Simulation summary

## Al$_2$O$_3$ in non-crystalline form, reaction Al-O + HF → Al-F + H-O of one molecule with one Al-O bond, mean over 3 typical bonds
rev-vdW-DF2 on r2SCAN+rVV10 geometries results
remark: the same calculation in r2SCAN+rVV10 missed its lab check on reaction energies; a learned potential made the glass; the search is unsure in glasses with a metal; many such bonds gave no path; at some sites the attacked bond doesn't fully break
Δ$_r$E relative to the infinitely separated molecule and glass, negative if exoergic: 0.12 eV

## w-ZnO:Cd with Cd at 4.17% of cation sites, stress-free, one quasi-random Zn46Cd2O48 cell, uniform polarization reversal through the layered hexagonal structure
HSE06 on r2SCAN+rVV10 geometries results
calculated band gap (at the transition state): 2.63 eV

## cubic Al-Lu compound Al$_2$Lu (Fd$\bar{3}$m, no. 227), random substitution of aluminum by lutetium, 5.9 per 100 lattice sites, or 9% of the Al sites
LDA on PBEsol geometries results
density of states at the Fermi level: 0.58 states/(eV atom)

## SiH$_3$CH$_3$ adsorbate on the silicon-terminated (111) face of TiSi$_2$ in the C54 structure
rev-vdW-DF2 results
remark: this method missed its lab check on binding energies
harmonic ΔG$_{ads}$ at 200 °C, 10 Pa: 0.70 eV
harmonic ΔG$_{ads}$ at 300 °C, 10 Pa: 0.93 eV
harmonic ΔG$_{ads}$ at 400 °C, 10 Pa: 1.15 eV

## reaction Ru(PhEt)(chd)* + O* → Ru(cyclo[CH2CHCHCHCHCH])(PhEt)* + OH* on Ru(10-15), PhEt: ethylbenzene, chd: 1,3-cyclohexadiene
harmonic transition-state theory on optB88-vdW//rev-vdW-DF2 results
remark: the same calculation in rev-vdW-DF2 missed its lab check on barriers; the barrier may be far too high, as the path may not begin at the reactant's lowest pose
log10 k$_b$ (s⁻¹ per site, unit coverages) at 300 °C: -0.3

## wurtzite ZnO (P63mc), As on O's site, charge -1
r²SCAN results
radial distance R of the 3 nearest Zn atoms from As: 2.27 Å
As–Zn stretching force constant for the 3 nearest Zn neighbors: 9.5 eV/Å²
d(As–Zn) for the 4th nearest Zn atom: 2.29 Å
bond-stretching force constant k between As and its 4th closest Zn atom: 8.8 eV/Å²

## the gas-phase reaction La(OiPr)3 → La(OH)(OiPr)2 + propene
ωB97M(2)//PBE0-D3(BJ) results
remark: not checked against measurements
H$_{TS}$ − H$_{reactants}$ at 298 K, single step: 273.6 kJ/mol

## diamond (C), interstitial Ti, in the lowest form on its migration path
r²SCAN results
remark: this method missed its lab check
relaxation volume in charge state 0: 20.8 Å³

## tetragonal (P42/nmc) ZrO2 with La on 6.25% of the cation sites and compensating vacancies on 1.56% of the O sites, clamped to the polar phase's (111) plane at -3% biaxial strain, in its own lowest orientation, one quasi-random Zr30La2O63 cell
r2SCAN+rVV10 results
remark: the tetragonal cell is distorted, and is tetragonal only on average
volume per cation site: 35.02 Å³
mean in-plane stress (tensile positive): 0.2 GPa

## β-Si$_3$N$_4$(0001) surface with 6.0 NH$_2$/nm² and 6.0 NH/nm², reaction N-H* + ZnEt2 → N-ZnEt* + C2H6 (first ligand exchange), 1.50 nm² cell
RPBE//r2SCAN+rVV10 results
remark: r2SCAN+rVV10 missed its lab check on barriers
activation energy from the adsorbed state: 1.28 eV
transition state energy with respect to the isolated reactants: 1.67 eV
energy barrier of the reverse surface reaction, from adsorbed products: 1.95 eV
overall reaction barrier, maximum energy rise from any state to a subsequent state, including product desorption: 1.67 eV

## amorphous SiO$_2$ surface bearing 4.1 OH groups per nm², reaction [C4H9O3P]H* + Hf(OtBu)4 → [C4H9O3P]Hf(OtBu)3* + tBuOH (Hf(OtBu)4 = tetrakis(tert-butoxo)hafnium) at a full inhibitor layer of butylphosphonic acid (bound by BuPO3H2 + OH* → PC4H10O3* + H2O; 3.4 per nm²), 1.45 nm² cell, gas at 10 Pa
transition-state theory on HSE06-D3(BJ)//r2SCAN+rVV10 results
remark: not checked against measurements; from a constrained structure, not a true saddle; one patch of a glass that a learned potential made; the slab has a lower form; the top may be a constrained point on the way into the layer; with estimated vibrations
lg of the reactive collision probability at the surface at 250 °C: -10.5

## the gas-phase ion-pair formation e⁻ + IrH(PF3) → IrH⁺ + PF3⁻ + e⁻
ωB97M-V//ωB97X-D3(BJ) results
remark: not checked against measurements; unsure, as CCSD(T) disagrees; includes a large, rough spin-orbit shift
0 K thermochemical limit for the reaction: 11.20 eV